A Rh substitutional on Mo (RhMo) (6-fold site) in Mo3B2 [No. 127] (substituted fraction x = 1/18) was studied in DFT (r2SCAN), where its lattice constant a equals 6.020 Å, its lattice constant c equals 3.133 Å, its mean distance from the doped site to its 6 nearest neighbours equals 2.358 Å and its change in volume per atom equals -0.047 %. Within DFT-PBEsol, a Mo substitutional on Nb (MoNb) in potassium niobium oxide [No. 99] (substituted fraction x = 1/6) is found to have a lattice constant a of 3.977 Å, a lattice constant c of 3.972 Å, a mean distance from the doped site to its 6 nearest neighbours of 1.943 Å and a change in volume per atom of -1.959 %. Within DFT (r2SCAN), a Zn substitutional on Nb (ZnNb) in scheelite lanthanum niobate (substituted fraction x = 1/10) is found to have a lattice constant a of 5.407 Å, a lattice constant c of 11.65 Å, a mean distance from the doped site to its 4 nearest neighbours of 1.920 Å and a change in volume per atom of 0.227 %. A Ga substitutional on Al (GaAl) in MgY2Al [No. 123] (substituted fraction x = 1/8) was studied in DFT (r2SCAN), where its lattice constant a equals 5.196 Å, its lattice constant c equals 3.719 Å, its mean distance from the doped site to its 8 nearest neighbours equals 3.170 Å and its change in volume per atom equals -0.280 %. Within DFT (r2SCAN), a N substitutional on O (NO) (next to 2 W) in WTiO4 [No. 26] (substituted fraction x = 1/16) is found to have a lattice constant a of 3.881 Å, a lattice constant b of 9.065 Å, a lattice constant c of 5.613 Å, a mean distance from the doped site to its 2 nearest neighbours of 1.827 Å and a change in volume per atom of 1.663 %. Within DFT (r2SCAN), a Se substitutional on Te (SeTe) in Ca4BiTe2Br [No. 139] (substituted fraction x = 1/10) is found to have a lattice constant a of 6.317 Å, a lattice constant c of 12.81 Å, a mean distance from the doped site to its 6 nearest neighbours of 3.067 Å and a change in volume per atom of -1.100 %. Within DFT (r2SCAN), Sc5SeS5 [No. 12] is found to have a lattice constant a of 11.68 Å, a lattice constant b of 5.249 Å, a lattice constant c of 7.417 Å, a density of 3.568 g/cm³, a mean distance to the nearest neighbour of 2.574 Å and a β of the conventional cell of 108.2 °. Within DFT-PBEsol, HfZrMnFe [No. 216] is found to have a lattice constant a of 6.239 Å. As substituting for Te in MgCu2GeTe4 [I-42m] (25% As) was studied in DFT (r2SCAN), where its lattice constant a equals 6.017 Å, its lattice constant c equals 11.80 Å, its mean distance from the doped site to its 4 nearest neighbours equals 2.430 Å and its change in volume per atom equals -6.192 %. Within DFT-PBEsol, an Y substitutional on Gd (YGd) (3-fold site) in Gd3CI3 [No. 11] (substituted fraction x = 1/12) is found to have a lattice constant a of 8.567 Å, a lattice constant b of 3.877 Å, a lattice constant c of 11.62 Å, a mean distance from the doped site to its 3 nearest neighbours of 2.564 Å and a change in volume per atom of -0.176 %. Within DFT (r2SCAN), copper aluminium diselenide [No. 160] is found to have a lattice constant a of 3.974 Å, a lattice constant c of 19.15 Å, a density of 4.725 g/cm³, a mean distance to the nearest neighbour of 2.364 Å and a shortest distance between two atoms of 2.297 Å. When CuAlSe2 (chalcopyrite, I-42d) is measured, the density is 4.7 g/cm³. Within DFT-PBEsol, a Tl substitutional on In (TlIn) in CrCo2In [No. 225] (substituted fraction x = 1/8) is found to have a lattice constant a of 5.894 Å, a mean distance from the doped site to its 8 nearest neighbours of 2.583 Å and a change in volume per atom of 0.436 %.